DFT results

| Crystal | Symmetry | Case | Theory | Remark | Total magnetic moment per atom [μB/atom] |
|---|---|---|---|---|---|
| Zn2Cr3O8 | C2/m | (100) surface, 14.2 Å thick film | r2SCAN | - | 0.46 |
| CrCdO6I | P312 | (11-20) surface, 10.2 Å thick film | r2SCAN+rVV10 | not the ground state | 0.22 |
| V2Pd5 | C2/c | (100) surface, 12.1 Å film | PBEsol | - | 0.27 |
| CuTaVO6 | P1 | - | MVS | not the ground state | 0.11 |
| NbFe2Te3 | P2_1/m | sheet, number of layers: 2 | HSEsol | - | 0.80 |
| tolbachite (CuCl2) | C2/m | sheet, 2 layers | LDA | - | 0.07 |
| CuSnO3 | Pmma | - | rev-vdW-DF2 | - | 0.20 |
| Fe2O3 | R-3c | (0001) surface, 6.6 Å thick film | LDA | - | 0.93 |
| CrPd4 | I4/m | - | r2SCAN+SOC | not the ground state | 0.71 |
| FeSn | - | (10-11) film, about 8 Å thick, with Pb for the outermost Sn | HSE06 | - | 1.36 |
| Nb2VC2 | - | (001) film, about 11 Å thick, orientation given in the ordered crystal's axes, with chromium in place of the outermost vanadium | MS-B86bl | - | 0.30 |
| MnPd2Pt2Zn3 | Pmmm | - | LDA | - | 0.56 |
| Co2NiAl3 | P3m1 | - | HSE06 | - | 0.53 |
| Ce2O2S | P-3m1 | (11-20) surface, 5.9 Å film | PBEsol | - | 0.32 |
| VSnS4 | Pmn2_1 | sheet, number of layers: 2 | r2SCAN+D3(BJ) | - | 0.17 |
| VReMoO8 | P3m1 | - | rev-vdW-DF2 | - | 0.18 |